Computed values

| formula | space group | theory | result |
|---|---|---|---|
| CuK2Cl2F2 | Cmce, No. 64 | r2SCAN meta-GGA | computed least direct gap 1.80 eV |
| C5H15NO6P2 | P-1, No. 2 | r²SCAN+rVV10 | computed least direct gap 6.78 eV |
| Zr4AcLa3O14 | R-3m, No. 166 | HSE06 hybrid DFT | computed least direct gap 5.65 eV; computed band gap with spin-orbit coupling 5.63 eV; computed least direct gap with spin-orbit coupling 5.63 eV |
| K4AtBr3 | Cmmm | HSE06 hybrid DFT | computed least direct gap 4.44 eV; computed band gap with spin-orbit coupling 3.75 eV; computed least direct gap with spin-orbit coupling 3.75 eV |